Calculated properties

Crystal	Symmetry	System	Theory	Remark	Result
zinc-blende AlP	F4̄3m, #216	As-for-Al substitution, neutral, defect concentration 1 × 10²⁰ cm⁻³	PBEsol (partly with r2SCAN force constants) + T-matrix and Boltzmann transport	the same calculation in r2SCAN missed its lab check; from a small supercell, whose images affect the defect strongly	reduction of the lattice thermal conductivity at 300 K 59 %; added thermal resistivity at 300 K 18 m K/kW
α-cristobalite SiO₂(101) surface with 4.9 single silanols/nm²	-	etch step (*O)Si(OH)3 + HCOOH(g) → *OH + Si(OCHO)(OH)3(g) (HCOOH breaking the last Si-O back bond; once the site has reacted with 2 H2O), 1.63 nm² supercell	HSE06-D3(BJ)//r2SCAN+rVV10 with a ωB97M-V cluster correction	r2SCAN+rVV10 missed its lab check on barriers	activation barrier (from the adsorbed state) 1.89 eV; transition-state energy (relative to the separated reactants) 1.04 eV; reverse barrier (from the adsorbed products) 1.37 eV; overall barrier (largest rise from any state to a later one, desorption included) 1.89 eV
CH₃I* → CH₃* + I* on the Si-terminated tetragonal MoSi₂(112) surface	-	-	harmonic transition-state theory on RPBE//rev-vdW-DF2	-	log10 of the forward rate constant in s⁻¹ (200 °C) 6.2; log10 of the forward rate constant in s⁻¹ (300 °C) 7.2; log10 of the forward rate constant in s⁻¹ (400 °C) 7.9; log10 of the backward rate constant in s⁻¹ (300 °C, per site at unit coverages) -10.5; log10 of the reaction probability per collision from the gas (300 °C) -7.8
amorphous multicomponent oxide with In, Ga and Zn cations in a mole ratio of 4:1:1	-	O atom (neighbours In at 2.14 Å (which has 5 O), In at 2.18 Å (5 O), In at 2.22 Å (4 O), In at 2.23 Å (5 O); 2.48 Å from the defect) at an O vacancy (charge 0; the missing O was bonded to 3 In; nearest metals In at 1.5 Å, In at 1.9 Å, In at 2.9 Å, In at 3.5 Å and In at 3.7 Å)	r²SCAN	not checked against measurements; a learned potential made the glass; the structure isn't a minimum in HSE06; with the core hole its sign may differ	initial-state O 1s binding-energy shift (relative to its element's mean in the defect-free film) 0.39 eV; initial-state O 1s binding-energy shift (relative to the same atom without the defect) 0.24 eV
the reaction Ru(dmpd)2(g) + 14 (CH3)2NNH2(g) → Ru(s) + 14 CH3NCH2(g) + 14 HCN(g) + 25 H2(g)	-	dmpd: 2,4-dimethylpentadienyl	ωB97M-V with measured sublimation enthalpies	this method missed its lab check	reaction enthalpy at 298 K 19.78 eV
native oxide of molybdenum, modeled as amorphous MoO₃ with 4.1 OH per nm²	-	reaction O-H* + Hf(NO3)4 → O-Hf(NO3)3* + HNO3, 1.46 nm² surface unit cell	HSE06-D3(BJ)//r2SCAN+rVV10	not checked against measurements; one patch of a glass that a learned potential made	reaction energy (from the separated reactants to the adsorbed products) -0.33 eV
NH₃* + O* → NH₂* + OH* step on the (111) surface of Rh	-	-	harmonic transition-state theory on r2SCAN+rVV10//rev-vdW-DF2	the same calculation in rev-vdW-DF2 missed its lab check on barriers; a lower minimum lies just before the saddle; the slab's lower magnetic state isn't used	log10 of the forward rate constant in s⁻¹ (200 °C, per site at unit coverages) 2.1; log10 of the forward rate constant in s⁻¹ (300 °C, per site at unit coverages) 3.9; log10 of the forward rate constant in s⁻¹ (400 °C, per site at unit coverages) 5.2
complexation equilibrium [NbO(OH)₃(H₂O)₂] + H⁺ + Cl⁻ ⇌ [NbOCl(OH)₂(H₂O)₂] + H₂O in aqueous medium	-	-	DLPNO-CCSD(T)/CBS//B3LYP-D4 plus ωB97M-V/SMD solvation with no outer waters and a literature proton hydration energy	not checked against measurements, and ωB97M-V/SMD's mean absolute error on binding constants is 8.1 log units	log10 of the equilibrium constant at 25 °C 10.4
tetragonal BaTiO₃	-	Fe-for-Ti substitution	DD-RSH-CAM	the perfect host is probably unstable at 0 K; this method missed its lab check on levels	emission width at 300 K (hole capture at charge -2) 0.72 eV
gas-phase dissociation MoMe2⁻ → MoMe + CH3⁻	-	-	ωB97M-V//ωB97X-D3(BJ)	not checked against measurements; a ground state's spin is unsure	dissociation energy at 0 K 2.83 eV
a-InZnO (In:Zn = 1:1)	-	O atom (neighbours Zn at 1.91 Å (which has 5 O), In at 2.16 Å (6 O), In at 2.21 Å (6 O), In at 2.26 Å (6 O)), sample 4, generated by quenching, no defect introduced, smeared by 1 eV, energy axis anchored to the peak position measured for ZnO	r2SCAN with a full core hole	such values missed their lab check; a learned potential made the glass	onset of the O K-edge absorption (where the cross-section reaches 0.25 Mb) 531.62 eV; centroid of the O K-edge absorption (over 528 to 548 eV) 538.41 eV; peak energy of the O K-edge absorption (1st of 2 peaks) 533.7 eV; peak energy of the O K-edge absorption (2nd of 2 peaks) 539.1 eV
gaseous CH3C(CH3)NH	-	10 Pa in 100 Pa of N2	unimolecular rate theory on ωB97M(2)//PBE0-D3(BJ)	the same calculation in ωB97M-V missed its lab check on main-group rates; faster routes may be missing	log10 of an upper bound on the total one-step unimolecular decomposition rate in s⁻¹ (100 °C) -33.7; log10 of an upper bound on the total one-step unimolecular decomposition rate in s⁻¹ (200 °C) -22.6; log10 of an upper bound on the total one-step unimolecular decomposition rate in s⁻¹ (300 °C) -15.4; log10 of an upper bound on the total one-step unimolecular decomposition rate in s⁻¹ (400 °C) -10.3; temperature at which an upper bound on the total one-step unimolecular decomposition rate reaches 0.01 s⁻¹ 675 °C
m-ZrO₂	-	Rh-for-Zr substitution, N↑ − N↓ equivalent to 1 μB at q = -2 and 0 μB at q = -3	HISS + one-dimensional multiphonon theory with HSE06 coupling	one charge is never the lowest (negative U); such values missed their lab check badly, and real capture can be far faster	direct multiphonon capture cross-section at 300 K (electron capture at charge -2) 9.2e-21 cm²
ZnTe	F-43m	Cl on Te's site at the intrinsic stacking fault on (111), charge +1	PBEsol on r2SCAN geometries	not checked against measurements	segregation energy (on the site nearest the fault plane, negative if bound, from the side of the polar fault on which the guest's energy is lower) -0.008 eV
In₂O₃ (amorphous)	-	O atom (of a hydroxyl; neighbours In at 2.23 Å (which has 6 O), In at 2.26 Å (6 O), In at 2.29 Å (6 O); H at 0.973 Å; 0.97 Å from the defect) at interstitial H (charge -1; as a hydroxyl; nearest metals In at 2.7 Å, In at 2.9 Å, In at 2.9 Å, In at 3.0 Å and In at 3.2 Å)	LAK on r2SCAN geometries	such values missed their lab check; a learned potential made the glass; the structure isn't a minimum in HSE06; it may ionize in a larger cell; metals trap two of the electrons, and in HSE06 such forms are almost never as stable as charge +1; includes a lasting rearrangement of the glass	quadrupole coupling C_Q of ¹⁷O -5.88 MHz; field-gradient asymmetry η 0.05
SiHI₂* dissociation into SiI₂* and H* on the Si-terminated C49-TiSi₂(021) surface (a < c < b)	-	-	harmonic transition-state theory on rev-vdW-DF2	this method missed its lab check on barriers; the surface itself rearranges; a lower path, on which other bonds change too, may exist	log10 of the forward rate constant in s⁻¹ (200 °C) 7.6; log10 of the forward rate constant in s⁻¹ (300 °C) 8.5; log10 of the forward rate constant in s⁻¹ (400 °C) 9.2
single W atom on free-standing ML 1T-HfS₂ with a top-bottom S vacancy pair at the shortest possible separation	-	at the energy maximum along the penetration reaction coordinate	r2SCAN+rVV10	-	distance from the sheet's mid-plane 1.06 Å; Bader charge of W -0.37 e; shortest W-S distance 2.48 Å; shortest W-Hf distance 2.49 Å; deformation energy of the sheet 1.42 eV
Si(100)-(2×1), with one H on each dimer atom	-	reaction Si-H* + Ru(cymene)(chd) → Si-Ru(cymene)(chd·H)* (Ru(cymene)(chd) = (1,3-cyclohexadiene)(p-cymene)ruthenium), 1.18 nm² cell, gas at 10 Pa	transition-state theory on rev-vdW-DF2//r2SCAN+rVV10	this method missed its lab check on sticking probabilities; a lower path may exist; the path runs on past a lower product; the saddle covers only part of the step; with estimated vibrations	log10 of the reverse rate constant in s⁻¹ (250 °C) 0.0
gaseous BCl(OMe)	-	name: chloro(methoxo)boron	ωB97M-V//ωB97X-D3(BJ)	-	change in the cation's energy on relaxing from the neutral's geometry -1.80 eV; change in the anion's energy on relaxing from the neutral's geometry -0.49 eV
hydrolytic cleavage of Ge–H by liquid water in the GeH(SiH₃)F–H cluster representing SiGe	-	pure water, 3 explicit water molecules added, via the associative pathway	ωB97M-V/C-PCM//B3LYP-D4	this method missed its lab check	Gibbs energy of the reactant complex relative to the separated reactants (25 °C) 17.2 kJ/mol; Gibbs energy of the intermediate relative to the separated reactants (adduct, 25 °C) 15.8 kJ/mol; Gibbs energy of the second transition state relative to the separated reactants (Ge-H breaks and 4 H transfers, 25 °C) 142.4 kJ/mol; Gibbs energy of the product complex relative to the separated reactants (25 °C) 4.6 kJ/mol
amorphous multicomponent oxide with In, Ga and Zn cations in a mole ratio of 1:1:2	-	Ga atom (neighbours O at 1.89, 1.94, 1.94, 1.95 and 2.13 Å; nearest metal Zn at 2.80 Å; 1.7 Å from the defect) at an O vacancy (charge +2; the missing O was bonded to 2 Ga and 1 Zn; nearest metals Ga at 1.7 Å, Zn at 1.9 Å, Ga at 1.9 Å, Zn at 3.3 Å and In at 3.3 Å)	LAK on r2SCAN geometries	such values missed their lab check; a learned potential made the glass; the structure isn't a minimum in HSE06; includes a lasting rearrangement of the glass	quadrupole coupling C_Q of ⁷¹Ga 24.9 MHz; field-gradient asymmetry η 0.37
an O vacancy with added 2 H near the interface of amorphous HfO2 on amorphous InGaZn4O7	-	0.9 Å into the amorphous InGaZn4O7 from interface 2	HISS	one site in one model; a metastable level in HSE06; the passivant doesn't stay bonded at the defect; the defect moves or rebonds away from this site; includes a wider rearrangement of the stack; its depth differs with its charge; the same calculation in HSE06 missed its lab check	transition level above valence band of amorphous InGaZn4O7 (+3/+2) 1.48 eV
cobalt silicide (CoSi₂)	-	close-packed B-type step (triangular microfacet) on the (111) surface, fluorite phase, stoichiometric monolayer step from vicinal (331), unreconstructed 7.6 Å terraces topped by an intact Si-Co-Si triple layer, PBEsol-preferred edge termination at the middle of the chemical potential range, its most undercoordinated atom Co with 6 neighbors	RPBE on rescaled PBEsol geometries	the same calculation in r2SCAN+rVV10 missed its lab check	step formation energy per period 503 meV; step formation energy per length 132.0 meV/Å
Si0.5Ge0.5(100)-(2×1), with one H on each dimer atom versus amorphous SiO2 with 4.1 OH per nm²	-	initial uptake of GeH4 with no inhibitor, under 10 Pa of precursor	transition-state theory on optB88-vdW//r2SCAN+rVV10 (no better than guessing on published processes)	r2SCAN+rVV10 missed its lab check on sticking probabilities; first steps on ideal surfaces, not a film's selectivity; one patch of a glass that a learned potential made; the reference surface relaxed to a lower form; the slab has a lower form; this approach missed its lab check on selectivity	log10 of the uptake rate on H-terminated SiGe over that on SiO2 (400 °C) -1.7; log10 of the uptake rate on H-terminated SiGe over that on SiO2 (500 °C) -1.3; log10 of the uptake rate on H-terminated SiGe over that on SiO2 (600 °C) -1.0
CH₃CH(CH₂)CH₃ ligand loss from Al(CH₃CH(CH₂)CH₃)I* to give AlI* and CH₃CH(CH₂)CH₃* on the Al-terminated γ-TiAl(110) surface	-	-	optB88-vdW//rev-vdW-DF2	the same calculation in rev-vdW-DF2 missed its lab check	activation barrier from the adsorbed reactant 0.45 eV
self-trapped hole center in the peroxide configuration (q = +2) in amorphous In-Ga-Zn oxide (1:3:2 cation ratio)	-	no more than a few Å from an O site at the VB top that originally had one Ga–O bond of 1.82 Å and Zn–O bonds of 1.91 and 2.07 Å, Fermi level at Ec, defect-free film taken as zero	r²SCAN	a learned potential made the glass; not checked against measurements, and a related check on crystals missed; one site in one model; the holes would rather be in the valence band	formation energy (charge +2) 3.85 eV
gallium nitride (GaN)	-	Mn-for-Ga substitution, N↑ − N↓ equivalent to 3 μB at q = +1 and 4 μB at q = 0	r²SCAN	from an extrapolated curve; such barriers missed their lab check, and real ones can be far lower	classical capture barrier from the configuration-coordinate curves (electron capture at charge +1) 0.36 eV; classical capture barrier from the configuration-coordinate curves (hole capture at charge 0) 0.04 eV
Th located at the Σ5 (001) twist grain boundary of fcc Ir	-	1 solute atom per 0.74 nm²	r²SCAN	this method missed its lab check	segregation energy from a substitutional site in bulk Ir (negative if bound) (most stable site) -2.22 eV
HfO₂:Sr (Pca2₁, 3.12% cation-site substitution, 1.56% of O sites vacant for charge balance)	-	Hf₃₁SrO₆₃ SQS (one configuration), (111) film strained biaxially by -1%, collective polarization reversal, o-t-o path	r²SCAN	the same calculation in r2SCAN+rVV10 missed its lab check; the tetragonal structure is distorted; real films switch at far lower fields	intrinsic coercive field from the path's steepest slope (forward) 19.9 MV/cm; intrinsic coercive field from the path's steepest slope (backward) 11.9 MV/cm
gas-phase reaction B(OEt)3 + H2S → B(OEt)2(SH) + EtOH	-	-	ωB97M-V//PBE0-D3(BJ)	not checked against measurements; the barrier from the reactants' complex may be much higher	activation enthalpy at 298 K (one step, from separated reactants) 115.9 kJ/mol; Gibbs energy of activation at 298 K and 1 bar (one step, from separated reactants) 160 kJ/mol; Gibbs energy of activation at 500 K and 1 bar (one step, from separated reactants) 191 kJ/mol; Gibbs energy of activation at 700 K and 1 bar (one step, from separated reactants) 221 kJ/mol
combined attack of HF and H₃O⁺ on a SiF₃-OSi(OH)₃ cluster representing SiO₂ with Si–O bond rupture in aqueous medium	-	microsolvated by 3 additional H2O, c(preassociated etchant) = 1 mol/L, associative path	PBE0-D3(BJ)/SMD//B3LYP-D4	this method missed its lab check	Gibbs energy of the reactant complex relative to the separated reactants (25 °C) 20.8 kJ/mol; Gibbs energy of the first transition state relative to the separated reactants (Si-F forms, 25 °C) 37.0 kJ/mol; Gibbs energy of the first intermediate relative to the separated reactants (adduct, 25 °C) 19.0 kJ/mol; Gibbs energy of the second transition state relative to the separated reactants (Si-O forms, 25 °C) 47.1 kJ/mol; Gibbs energy of the second intermediate relative to the separated reactants (adduct, 25 °C) 35.9 kJ/mol; Gibbs energy of the third transition state relative to the separated reactants (H transfer, 25 °C) 37.6 kJ/mol
amorphous Al₂O₃ MIM capacitor with Mo(110) electrodes	-	O atom (bonded to 4 Al at 1.90 to 2.06 Å; 3.7 Å into the amorphous Al2O3 from the electrode's outer plane) in a stack	PBEsol ΔSCF on r2SCAN geometries	atoms' shifts narrowly missed their lab check; one small model of the interface; the stack has a lower, rebuilt form; the oxide's binding energies are probably too high	core-level O 1s binding energy (from the Fermi level, calibrated to one measured line) 531.83 eV